formula & system & method & remark & initial-state Y 3d binding-energy shift from the perfect crystal (one atom 4.6 Å from the defect's centre) [eV] \\
\hline
C-type Y2O3 & O self-interstitial complexed with Si incorporated on the Y sublattice, charge +1, on the Y site with 6 O at 2.25 to 2.33 Å & DFT-r2SCAN & such values missed their lab check, which had only other elements & 0.60 \\